Simulation summary

Crystal  Space group  System  Method  Remark  Result
bare TiN(100)  -  N atom (in NH2; bonded to 2 H, and to Ti of the surface) of the adsorbed product of the step NH3 → NH2* + H* (NH3 dissociates at a bond to H), coverage 0.86 per nm²  RPBE ΔSCF on r2SCAN+rVV10 geometries  its lab check passed, but had no case like this; the program warned about the relaxation's electronic state; the product may have lower forms  N 1s core-level binding energy (CLBE, Fermi-level reference, aligned to one measured peak) 397.34 eV; XPS chemical shift of N 1s from the substrate component 0.12 eV
ordered In0.5Al0.5P  P-4m2  titanium on the indium site  DFT (r2SCAN)  the spin is unsure  number of unpaired spins in charge state +1 0.0; number of unpaired spins in charge state 0 1; number of unpaired spins in charge state -1 2; local magnetic moment on the Ti atom in charge state 0, within its PAW sphere 0.88 μ_B; local magnetic moment on the Ti atom in charge state -1, within its PAW sphere 1.42 μ_B
surface reaction Mo(CH2CHCHCH2)3_ads → Mo(CH2CHCHCH2)2(CH2CHCHCH)_ads + H_ads on Mo(110) with 11.4 × 10¹⁴ cm⁻² of preadsorbed O  -  1.75 nm² cell  optB88-vdW//rev-vdW-DF2  the same calculation in rev-vdW-DF2 missed its lab check on clean surfaces' barriers; the layer has a lower arrangement that the search missed; a lower path may have been missed  activation energy from the adsorbed reactant 0.75 eV
SiF3CH3* dissociation to CH3* and SiF3* on the mixed Ni/Si termination of NiSi(010) (b < a < c setting)  -  -  harmonic transition-state theory on optB88-vdW//rev-vdW-DF2  the same calculation in rev-vdW-DF2 missed its lab check on barriers; only an estimate, as no saddle converged  log10 kf(200 °C) in s⁻¹ 0.2; log10 kf(300 °C) in s⁻¹ 2.1; log10 kf(400 °C) in s⁻¹ 3.4; log10 kb (s⁻¹ per site, unit coverages) at 300 °C -2.2; log10 γ at 300 °C, γ = reaction probability per gas-surface collision -10.5
ZnO(0001) (wurtzite, hydroxylated, 5.6 bridging OH per nm²)  -  reaction O-ZnCl* + H2O → O-Zn(OH)* + HCl (co-reactant's ligand exchange; following O-H* + ZnCl2 → O-ZnCl* + HCl; the grafted Zn is bonded to one O and one OH of the surface), 1.08 nm² cell  RPBE//r2SCAN+rVV10  not checked against measurements; other bonds change too; the polar slab has an unscreened field; the reference surface relaxed to a lower form; the surface rearranged as it relaxed  E_rxn (non-interacting reactants to non-interacting products) 1.00 eV
amorphous InGaZnO4 of low density (5.53 g/cm³)  -  O atom (bonded to 1 Ga and 2 Zn; to 1 In, 1 Ga and 2 Zn without the defect; 2.76 Å from the defect) at an O vacancy with one H 2.7 Å away (charge -1; as H on metal; the missing O was bonded to 1 Ga and 2 Zn; the metals nearest to the vacant site are Ga at 1.4 Å, Zn at 1.8 Å, Ga at 2.9 Å, Zn at 3.4 Å and Ga at 3.7 Å)  HSE06 on r2SCAN geometries  such values missed their lab check; a learned potential made the glass; metals trap two of the electrons, and in HSE06 such forms are almost never as stable as charge +1  ¹⁷O NMR quadrupolar coupling parameter C_Q 5.10 MHz
m-zirconium(IV) oxide  -  hydrogen on the oxygen site, threefold O site, charge -1, no free-carrier scattering, 1e20 defects/cm³, 300 K, relaxation-time approximation  PBEsol (partly with r2SCAN force constants) + T-matrix and Boltzmann transport  the same calculation in r2SCAN missed its lab check on dopants that give free carriers; the defect's scattering is probably a little low; the change in the bonds probably reaches beyond the atoms calculated; the host's anharmonic force constants fit less well than usual; rough, as an atom is too loosely held to be harmonic; sensitive to a small gap between the defect's levels  frequency below which phonons contribute 50% of κL 2.6 THz; phonon mean free path at 50% cumulative thermal conductivity 24 nm
4H-carborundum  -  tungsten on the carbon site, 4H polytype, hexagonal (h) C site, charge +3, 1 unpaired electron, W relaxed off the site, like an interstitial beside a vacancy  hybrid DFT (HSE06)  from a small supercell, whose images affect the defect strongly  minimum principal value of the onsite force-constant tensor Φii of the tungsten atom 23.4 eV/Å²; on-site force constant of W along the intermediate principal axis 39.5 eV/Å²; W self-force constant along the stiffest principal axis 41.1 eV/Å²
hydroxylated α-quartz SiO2(0001) (9.7 geminal silanols/nm²)  -  etch step (*O)2SiF2 + ClF3(g) → (*O)SiF3 + *OClF2 (ClF3 breaking the Si-O back bond), 1.44 nm² cell  RPBE//r2SCAN+rVV10  r2SCAN+rVV10 missed its lab check on barriers; a lower path may exist  E_act (adsorbed reactants → TS) 2.18 eV; transition state energy ETS referenced to the free reactants 2.07 eV; Ea,rev 0.46 eV; overall activation energy (maximum energy increase from any state to any subsequent state) 2.18 eV
carbon (C)  Fd-3m  magnesium-vacancy complex, charge +1, spin 3/2, about C2h symmetry, nucleus: Mg with 6 C at 2.09 to 2.10 Å, part of the defect, 2.1 Å from the atom with the most spin  DD-PBE0 on HSE06 geometries  a state with opposed spins is lower; the ground state is unsure  magnesium-25 quadrupole coupling constant eQV_zz/h -26.0 MHz; Voronoi spin population of the atom 0.155 electrons
non-crystalline In–Ga–Zn oxide with [In]:[Ga]:[Zn] = 1:4:1  -  O atom (bonded to 1 In, 2 Ga and 1 Zn; 2.69 Å from the defect) at an O vacancy holding two H (charge 0; as two H on metals; the missing O was bonded to 3 Ga and 1 Zn; nearest metals Ga at 1.7 Å, Ga at 2.0 Å, Ga at 2.4 Å, Zn at 2.7 Å and Ga at 3.5 Å)  LAK on r2SCAN geometries  such values missed their lab check; a learned potential made the glass; the sign means little, as η is near 1  ¹⁷O NMR quadrupolar coupling parameter C_Q 2.35 MHz
an O vacancy with 2 N in place of 2 O beside it near the interface of amorphous Al2O3 on amorphous InGaZnO4  -  5.1 Å into the amorphous Al2O3 from interface 1  DFT (r2SCAN)  one site in one model; shallow levels aren't counted; the defect moves or rebonds away from this site; includes a wider rearrangement of the stack; a more oxidized form may be more stable  stable charge state at the VBM of amorphous InGaZnO4 6 e
β-gallium sesquioxide  C2/m  complex formed by interstitial lithium and carbon on the oxygen site, charge -1, on the O site with 4 Ga at 1.87 to 2.07 Å, atom: C with 4 Ga at 1.89 to 1.98 Å and 1 Li at 2.21 Å, part of the defect  HSE06 ΔSCF on r2SCAN geometries  such values missed their lab check  C 1s binding energy minus that of interstitial carbon in charge state +4 -11.88 eV
silicon carbodiimide nitride (Si2CN4)  Aea2  vanadium on the carbon site  r2SCAN with HSE06 band edges  less sure for a partly filled d or f shell; an unsure finite-size correction; the carriers may be the host's own; a charge may not be stable; the host's gap may be too narrow; this method missed its lab check  (-2/-3) triple acceptor level above the valence band 5.04 eV; (-2/-3) triple acceptor level below the conduction band 0.73 eV
mono-F-terminated Si(110), one F per top-layer Si  -  etch step (*Si)SiF3 + Cl(g) → *Si• + SiClF3(g) (Cl• breaking the last Si-Si back bond; once the site has reacted with 2 F2), 1.25 nm² cell  r2SCAN+rVV10  not checked against measurements; without the halogen atom's spin-orbit coupling  E_ads before reaction (negative = bound) -0.14 eV; energy of the separated products relative to the separated reactants -3.28 eV; ΔE_rxn (separated reactants → adsorbed products, before desorption) -3.65 eV
adsorbate-free rutile-type TiO2(110)  -  ordered monolayer of the carboxylic acid C13H23F3O2 (R-COOH → RCOO* + H*, R = 12,12,12-trifluorododecyl, H* on a surface anion)  rev-vdW-DF2  not checked against measurements; sensitive to the slab's thickness; a small difference, which magnifies errors  ΔE per added molecule (2.61 → 3.49 molecules/nm², ΔE < 0 favorable) -2.2 eV